DFT results

Hf0.5Zr0.5O2 + 3.12 at.% Mg (cation basis), orthorhombic Pbca, antipolar, with 1.56% of O sites empty to balance the dopant charge, Zr16Hf15MgO63 SQS supercell, one configuration, matched to the polar phase's (111) plane at +1% biaxial strain, own lowest-energy orientation | HSE06 on r²SCAN+rVV10 geometries (remark: not checked against measurements) | total energy difference with respect to the Pca2_1 ferroelectric film: -1.6 meV per formula unit
isolated neutral F–Na diatomic system, lowest electronic state found, interaction energy divided by the bare nuclear Coulomb repulsion | scalar-relativistic r²SCAN (remark: not checked against measurements) | φ(r = 0.8 Å): 0.0329 | φ(r = 0.9 Å): 0.0261 | φ(r = 1 Å): 0.0190 | φ(r = 1.1 Å): 0.0124 | φ(r = 1.2 Å): 0.00672 | φ(r = 1.3 Å): 0.00248
zinc-blende SiGe, interstitial iron atom (Fe_i), atomically ordered alloy, net magnetization 3 μB/cell (q = +1), 2 μB/cell (q = 0) | hybrid DFT (HSE06) (remark: such energies were too low in their lab check) | vertical PL energy, conduction band electron captured by the defect at q = +1: 0.26 eV | vertical optical transition energy for electron ionization at q = 0: 0.50 eV | photon energy of vertical emission on hole capture at charge 0, if radiative: 0.59 eV | vertical absorption energy for exciting a valence band electron to the defect at charge +1: 0.83 eV
the gas-phase ion-pair formation e⁻ + H2Se → SeH⁺ + H⁻ + e⁻ | r²SCAN-D4//ωB97X-D3(BJ) (remark: not checked against measurements) | thermochemical threshold Eth(0 K): 12.41 eV
F substituting for one Si atom at a depth of 3.2 Å in Si-terminated Mo3Si(110) | BEEF-vdW on rescaled rev-vdW-DF2 geometries (remark: the same calculation in rev-vdW-DF2 missed its lab check on pure metals) | F_Si defect formation energy with chemical potentials fixed by gas-phase HF minus ½ H2 for F and the elemental solid for Si: 4.95 eV
reaction Rh(hfac)* → Rh* + hfac* on Rh(111), hfac: hexafluoroacetylacetonate | optB88-vdW//rev-vdW-DF2 (remark: this method puts whole depositions too far uphill) | ΔrE for separately adsorbed species: 0.15 eV
antipolar orthorhombic (Pbca) Hf0.5Zr0.5O2 with Al on 6.25% of the cation sites, Ga on 6.25% of the cation sites and compensating vacancies on 3.12% of the O sites, stress-free, one quasi-random Hf14Zr14Al2Ga2O62 cell | DFT-PBEsol (remark: not checked against measurements) | theoretical electronic band gap (counting any defect levels): 3.8 eV
trivalent silicon defect bonded to two Si atoms and one O atom near the interface of Al-doped HfO2/SiO2 on Si(001), depth 0.6 Å in the Si, upper (001) face against SiO2, interface 1 | hybrid DFT (HSE06) (remark: one site in one model; this method missed its lab check) | isotropic 29Si hyperfine parameter at the most spin-polarized atom in charge state 0: -475.8 MHz